Calculated properties

Calculations on CuNi₃ in R3̄m with DFT-PBEsol yield a unit-cell edge length a of 2.460 Å, a cell parameter along the c axis of 24.22 Å, a mass density of 9.405 g/cc, a ⟨d_NN⟩ of 2.447 Å and a shortest interatomic contact of 2.442 Å. With DFT-r2SCAN, we obtain for the Si_Mo⁰ defect in MoTa₃Si₂C₆ in P3m1 (48-atom supercell) a DOS within ~0.4 eV of E_F of 0.340 states/eV per atom.